crystal & system & functional & remark & in-plane optical dielectric constant (perpendicular to c) & high-frequency dielectric constant parallel to the c axis \\
\hline
wurtzite-type ZnO with beryllium substituted on 8.33% of the cation sites & film orientation (0001), 0% biaxial strain, Zn44Be4O48 simulation cell, one quasi-random structure & DFT (LDA) & the same calculation in r2SCAN+rVV10 missed its lab check & 4.67 & 4.76 \\
wz-AlN:Zn,V with 8.33% Zn and 4.17% V as percentages of all cation sites & relaxed lattice parameters and positions (zero stress), one Al42Zn4V2N48 SQS, no configurational averaging & DFT-HSE06 & the same calculation in r2SCAN+rVV10 missed its lab check & 4.48 & 4.66 \\
wz-GaN:Li,Nb with 4.17% Li and 4.17% Nb as percentages of all cation sites & relaxed lattice parameters and positions (zero stress), one Ga44Li2Nb2N48 SQS, no configurational averaging & r2SCAN+rVV10 & this method missed its lab check & 5.58 & 5.78 \\
wurtzite-type ZnO with magnesium substituted on 33.3% of the cation sites & film orientation (0001), +2% biaxial strain, Zn32Mg16O48 simulation cell, one quasi-random structure & r2SCAN+rVV10 & this method missed its lab check & 3.69 & 3.73 \\